Simulation summary

1. La3AgSn3 [C2/m], (001) surface: PBEsol work function Φ 3.69 eV